Computed values

Calculations on BaCo2N2 (I4/mcm) with r2SCAN yield a ratio of bulk to shear moduli (K/G) of 2.93, a longitudinal elastic wave velocity (vl) of 4.74 km s⁻¹, a vt of 2.30 km s⁻¹, an average sound velocity of 2.58 km s⁻¹, a Debye temp. of 302 K and a minimum lattice thermal conductivity of 0.80 W/mK.

With r2SCAN, we obtain for Sn₃Pt₂RhY₃ (P6̄2m, no. 189) (remark: metallic, and in good metals electrons carry most of the heat) a ratio of bulk to shear moduli (K/G) of 2.66, a longitudinal elastic wave velocity (vl) of 4.28 km s⁻¹, a vt of 2.14 km s⁻¹, an average sound velocity of 2.41 km s⁻¹, a Debye temp. of 258 K and a minimum lattice thermal conductivity of 0.62 W/mK.

With r²SCAN+rVV10, we obtain for K2CuAs (Cmcm) a ratio of bulk to shear moduli (K/G) of 2.12, a longitudinal elastic wave velocity (vl) of 3.53 km s⁻¹, a vt of 1.90 km s⁻¹, an average sound velocity of 2.12 km s⁻¹, a Debye temp. of 210 K and a minimum lattice thermal conductivity of 0.45 W/mK.

Calculations on PtPd₂Rh (P6₃/mmc, no. 194) with r2SCAN (remark: metallic, and in good metals electrons carry most of the heat) yield a ratio of bulk to shear moduli (K/G) of 2.86, a longitudinal elastic wave velocity (vl) of 4.65 km s⁻¹, a vt of 2.27 km s⁻¹, an average sound velocity of 2.55 km s⁻¹, a Debye temp. of 310 K and a minimum lattice thermal conductivity of 0.85 W/mK.

Experiment gives CdO (Fm-3m) a Debye temperature of 450 K. With r2SCAN, we obtain for wurtzite CdO (P63mc) a ratio of bulk to shear moduli (K/G) of 6.53, a longitudinal elastic wave velocity (vl) of 4.28 km s⁻¹, a vt of 1.53 km s⁻¹, an average sound velocity of 1.73 km s⁻¹, a Debye temp. of 204 K and a minimum lattice thermal conductivity of 0.64 W/mK.

With r2SCAN, we obtain for Nb₃TiSc₃N₈ (R3̄m, no. 166) (remark: metallic, and in good metals electrons carry most of the heat) a ratio of bulk to shear moduli (K/G) of 1.41, a longitudinal elastic wave velocity (vl) of 9.20 km s⁻¹, a vt of 5.56 km s⁻¹, an average sound velocity of 6.14 km s⁻¹, a Debye temp. of 816 K and a minimum lattice thermal conductivity of 2.3 W/mK.

Calculations on InCuMg₆ (I4/mmm, no. 139) with r2SCAN (remark: metallic, and in good metals electrons carry most of the heat) yield a ratio of bulk to shear moduli (K/G) of 2.67, a longitudinal elastic wave velocity (vl) of 4.63 km s⁻¹, a vt of 2.31 km s⁻¹, an average sound velocity of 2.59 km s⁻¹, a Debye temp. of 281 K and a minimum lattice thermal conductivity of 0.68 W/mK.

With r²SCAN+U, we obtain for VTa₂O₆ (P4₂/mnm, no. 136) a ratio of bulk to shear moduli (K/G) of 2.22, a longitudinal elastic wave velocity (vl) of 6.39 km s⁻¹, a vt of 3.39 km s⁻¹, an average sound velocity of 3.79 km s⁻¹, a Debye temp. of 498 K and a minimum lattice thermal conductivity of 1.4 W/mK.

Calculations on InPt₃Sc₄ (P4/mmm, no. 123) with r2SCAN (remark: metallic, and in good metals electrons carry most of the heat) yield a ratio of bulk to shear moduli (K/G) of 3.01, a longitudinal elastic wave velocity (vl) of 4.32 km s⁻¹, a vt of 2.07 km s⁻¹, an average sound velocity of 2.33 km s⁻¹, a Debye temp. of 261 K and a minimum lattice thermal conductivity of 0.67 W/mK.

With r2SCAN, we obtain for Be₂NaK₃F₈ (P3̄m1, no. 164) a ratio of bulk to shear moduli (K/G) of 1.73, a longitudinal elastic wave velocity (vl) of 5.08 km s⁻¹, a vt of 2.90 km s⁻¹, an average sound velocity of 3.23 km s⁻¹, a Debye temp. of 401 K and a minimum lattice thermal conductivity of 1.1 W/mK.

Calculations on Ba₂AsTe₄ (P2₁/m, no. 11) with r²SCAN+rVV10 (remark: metallic, and in good metals electrons carry most of the heat) yield a ratio of bulk to shear moduli (K/G) of 2.09, a longitudinal elastic wave velocity (vl) of 2.84 km s⁻¹, a vt of 1.54 km s⁻¹, an average sound velocity of 1.71 km s⁻¹, a Debye temp. of 155 K and a minimum lattice thermal conductivity of 0.30 W/mK.

Calculations on InIrGe (P4/nmm, no. 129) with r2SCAN (remark: metallic, and in good metals electrons carry most of the heat) yield a ratio of bulk to shear moduli (K/G) of 5.55, a longitudinal elastic wave velocity (vl) of 3.93 km s⁻¹, a vt of 1.50 km s⁻¹, an average sound velocity of 1.70 km s⁻¹, a Debye temp. of 189 K and a minimum lattice thermal conductivity of 0.54 W/mK.

In experiments on C (diamond, Fd-3m), the longitudinal speed of sound is 18000 m/s, or 18 km/s (average value), the transverse speed of sound is 12300 m/s and the Debye temperature is 2230 K (limit as T approaches 0 K). Calculations on rhombohedral graphite (carbon) with r²SCAN+rVV10 (remark: metallic, and in good metals electrons carry most of the heat) yield a ratio of bulk to shear moduli (K/G) of 1.35, a longitudinal elastic wave velocity (vl) of 11.9 km s⁻¹, a vt of 7.30 km s⁻¹, an average sound velocity of 8.06 km s⁻¹, a Debye temp. of 1164 K and a minimum lattice thermal conductivity of 3.5 W/mK.

With r²SCAN+rVV10, we obtain for In₂SbP (I4̄2d, no. 122) a ratio of bulk to shear moduli (K/G) of 2.06, a longitudinal elastic wave velocity (vl) of 4.18 km s⁻¹, a vt of 2.27 km s⁻¹, an average sound velocity of 2.53 km s⁻¹, a Debye temp. of 244 K and a minimum lattice thermal conductivity of 0.51 W/mK.

Calculations on Pr(HPO₃)(H₂PO₂)·2H₂O (P2₁2₁2₁, no. 19) with r²SCAN+rVV10 yield a ratio of bulk to shear moduli (K/G) of 1.56, a longitudinal elastic wave velocity (vl) of 3.78 km s⁻¹, a vt of 2.22 km s⁻¹, an average sound velocity of 2.46 km s⁻¹, a Debye temp. of 329 K and a minimum lattice thermal conductivity of 0.92 W/mK.

With r2SCAN, we obtain for Nb₃MnSe₆ (P6₃22, no. 182) (remark: metallic, and in good metals electrons carry most of the heat) a ratio of bulk to shear moduli (K/G) of 1.47, a longitudinal elastic wave velocity (vl) of 4.42 km s⁻¹, a vt of 2.64 km s⁻¹, an average sound velocity of 2.92 km s⁻¹, a Debye temp. of 315 K and a minimum lattice thermal conductivity of 0.71 W/mK.

With r2SCAN, we obtain for Ir₂VTiCa (I4̄m2, no. 119) (remark: metallic, and in good metals electrons carry most of the heat) a ratio of bulk to shear moduli (K/G) of 3.17, a longitudinal elastic wave velocity (vl) of 4.78 km s⁻¹, a vt of 2.25 km s⁻¹, an average sound velocity of 2.53 km s⁻¹, a Debye temp. of 284 K and a minimum lattice thermal conductivity of 0.73 W/mK.

Calculations on Pd₅ZrCa₄ (P4/mmm, no. 123) with r2SCAN (remark: metallic, and in good metals electrons carry most of the heat) yield a ratio of bulk to shear moduli (K/G) of 2.53, a longitudinal elastic wave velocity (vl) of 4.18 km s⁻¹, a vt of 2.12 km s⁻¹, an average sound velocity of 2.38 km s⁻¹, a Debye temp. of 257 K and a minimum lattice thermal conductivity of 0.61 W/mK.

With r2SCAN, we obtain for In₃Ir₂Zr₂Hf (Amm2, no. 38) (remark: metallic, and in good metals electrons carry most of the heat) a ratio of bulk to shear moduli (K/G) of 2.25, a longitudinal elastic wave velocity (vl) of 4.41 km s⁻¹, a vt of 2.33 km s⁻¹, an average sound velocity of 2.61 km s⁻¹, a Debye temp. of 286 K and a minimum lattice thermal conductivity of 0.69 W/mK.

With r²SCAN+U, we obtain for Ca2NiPtO6 (P21/c) (remark: metallic, and in good metals electrons carry most of the heat) a ratio of bulk to shear moduli (K/G) of 2.56, a longitudinal elastic wave velocity (vl) of 5.86 km s⁻¹, a vt of 2.97 km s⁻¹, an average sound velocity of 3.33 km s⁻¹, a Debye temp. of 442 K and a minimum lattice thermal conductivity of 1.3 W/mK.

With r2SCAN, we obtain for neodymium sulfate (C2/c, no. 15) a ratio of bulk to shear moduli (K/G) of 1.93, a longitudinal elastic wave velocity (vl) of 5.16 km s⁻¹, a vt of 2.85 km s⁻¹, an average sound velocity of 3.18 km s⁻¹, a Debye temp. of 392 K and a minimum lattice thermal conductivity of 1.0 W/mK.

With r2SCAN, we obtain for PdMgSi (P2₁/c, no. 14) (remark: metallic, and in good metals electrons carry most of the heat) a ratio of bulk to shear moduli (K/G) of 2.87, a longitudinal elastic wave velocity (vl) of 5.28 km s⁻¹, a vt of 2.58 km s⁻¹, an average sound velocity of 2.89 km s⁻¹, a Debye temp. of 339 K and a minimum lattice thermal conductivity of 0.90 W/mK.

Calculations on Li₆Be₃B₄O₁₂ (P1̄, no. 2) with r2SCAN yield a ratio of bulk to shear moduli (K/G) of 1.81, a longitudinal elastic wave velocity (vl) of 8.63 km s⁻¹, a vt of 4.87 km s⁻¹, an average sound velocity of 5.42 km s⁻¹, a Debye temp. of 789 K and a minimum lattice thermal conductivity of 2.4 W/mK.

With r2SCAN, we obtain for GaCa₃N (Pm3̄m, no. 221) (remark: metallic, and in good metals electrons carry most of the heat) a ratio of bulk to shear moduli (K/G) of 1.36, a longitudinal elastic wave velocity (vl) of 6.05 km s⁻¹, a vt of 3.69 km s⁻¹, an average sound velocity of 4.08 km s⁻¹, a Debye temp. of 428 K and a minimum lattice thermal conductivity of 0.93 W/mK.